When the band of the C-C stretch of CH bonded to two C and Hf (2 modes per cell) at the reacting site after the step O-H* + HfCp(NMe2)3 → O-Hf(C5H5)(NMe2)2* + HNMe2 on hydroxylated α-cristobalite SiO₂(101) (single silanols, 4.9 OH/nm²) (1.6 nm² cell) is calculated with DFT-PBEsol (remark: the product may have lower forms), the mean length of the stretching bonds is 1.419 Å.
We ran r2SCAN+rVV10 on the band of the antisymmetric Hf-N stretch of N bonded to two C and Hf (mixed with the rock of CH3 bonded to N; one mode per cell) at the reacting site after the step Ge-H* + Hf(NEtMe)4 → Ge-Hf(NEtMe)3* + HNEtMe on Ge(100)-(2×1):H with one H bonded to each Ge of every dimer (1.3 nm² cell) (remark: the product may have lower forms) and found that its mean length of the stretching bonds is 2.006 Å, its Cartesian force constant between the bond's two atoms (along the bond) is 19.9 eV/Å² and its share of the named motion in the band is 41 %.
We ran rev-vdW-DF2 on the band of the Si-H stretch of SiH2 bonded to two Si (2 modes per cell) at the reacting site after the step Si2H6(g) → Si2H5* + H* (at the two atoms of one dimer (bare Si and bare Si)) on clean Si(001)-2×1 (2.4 nm² cell) (remark: the product may have lower forms) and found that its mean length of the stretching bonds is 1.500 Å.
When the band of the O-H stretch of OH bonded to two Al (the higher in wavenumber of 2 such; 2 modes per cell) at the reacting site before the step O-H* + SiH2Cl2 → O-SiH2Cl* + HCl on hydroxylated α-Al₂O₃(0001) surface with 15.3 bridging OH groups per nm² (1.4 nm² cell) is calculated with DFT-PBEsol, the mean length of the stretching bonds is 0.968 Å.